Calculated properties

compound & theory & remark & hop frequency per pathway on the terrace at 25 °C [s⁻¹] & hop frequency per pathway on the terrace at 100 °C [s⁻¹] & hop frequency per pathway on the terrace at 250 °C [s⁻¹] & hop frequency per pathway on the terrace at 400 °C [s⁻¹] \\
\hline
one adsorbed Zr atom at a B-type step (triangular, {111}-like step face) on Zr(0001) & transition-state theory on PBEsol & the same calculation in r2SCAN+rVV10 missed its lab check on barriers; only a scale, as the barrier is under 3 kT & 7.3e+11 & 8.2e+11 & 9.2e+11 & 9.9e+11 \\
adsorbed Hf monomer at a type-B step (triangular microfacet) on Al(111) & transition-state theory on r²SCAN+rVV10 & this method missed its lab check on barriers; the adatom is metastable, as it's lower once it enters or rearranges the surface & 2.2e+08 & 1.4e+09 & 1.1e+10 & 3.4e+10 \\